Computed values

formula; space group; case; method; density of states within about 0.4 eV of the Fermi level [states/eV per atom]; largest spin moment on one atom [μB]
lanthanum chromate(V); I4₁/a; spins alternating (001) planes; TASK; 0.366; 1.095